Fm-3m PbF2(111) on P63/mmc InSe(0001) by r2SCAN+rVV10 -> interfacial work of separation 0.330 J m⁻², shortest film–substrate distance 3.38 angstrom, interface dipole potential step ΔV 0.182 eV
LaOBr(001) (P4/nmm)/NaBr(100) (Fm-3m) by r2SCAN+rVV10 -> interfacial work of separation 0.369 J m⁻², shortest film–substrate distance 2.87 angstrom, interface dipole potential step ΔV 0.367 eV
I4/mmm NbPd3(001) on I4/mmm SnF4(001) by r2SCAN+rVV10 (remark: this method failed a lab check: work of separation) -> interfacial work of separation 1.53 J m⁻²
Fm-3m SrO(100) on P3121 Te(10-10) by r2SCAN+rVV10 with HSE06 band edges -> valence-band edge of SrO above that of Te -1.69 eV, conduction-band edge of SrO above that of Te 2.67 eV
R-3m CaCN2(01-12) on F-43m ZnSe(100) by r2SCAN+rVV10 -> interfacial work of separation 0.655 J m⁻², shortest film–substrate distance 2.10 angstrom, interface dipole potential step ΔV -1.58 eV
Sc5Co2Bi (P4/mmm) by r2SCAN+rVV10 -> heat of formation -0.4 eV per atom
Hf<sub>3</sub>N<sub>2</sub> (R-3c) by r2SCAN+rVV10 -> mass density 13.64 g/cm^3, energy above the lowest-energy combination of other phases 54 meV atom⁻¹, E<sub>coh</sub> per atom 7.56 eV per atom, N(E<sub>F</sub>) 0.31 per eV per atom
ZnTe/In0.5Ga0.5As on InAs0.3125P0.6875(110) by HSE06 + SOC (remark: this method failed a lab check: barrier for electrons) -> conduction-band edge of In<sub>0.5</sub>Ga<sub>0.5</sub>As above that of ZnTe -1.53 eV